First-principles data

MoTa [P4/nmm], (100) surface plane, 4.8 Å film
functional: DFT-r2SCAN
⟨dNN⟩: 2.594 angstrom
extent of the slab's atomic coordinates along the surface normal: 3.097 angstrom
separation of the closest pair of atoms: 2.302 angstrom

MoWSSe₃, ultrathin sheet
functional: DFT-HSE06
computed maximum bandgap in the neighbourhood of the Fermi energy: 2.196 eV
computed gap between the highest occupied and lowest unoccupied levels: 2.196 eV